DFT results

When Mg$_{2}$ZnCdSe$_{4}$ in I$\bar{4}$ is calculated with vdW-DF-C09, the average volume per atom is 26 Å³/atom.